Computed values

[r²SCAN] Cr6RhIr5 in Immm: first-neighbor distance r(Cr–Ir) = 2.66 Å, first-neighbor distance r(Cr–Rh) = 2.66 Å
[r2SCAN+rVV10] BaYAlTe₄ in P2₁/m, #11: first-neighbor distance r(Al–Te) = 2.55 Å, first-neighbor distance r(Y–Te) = 3.05 Å, first-neighbor distance r(Ba–Te) = 3.33 Å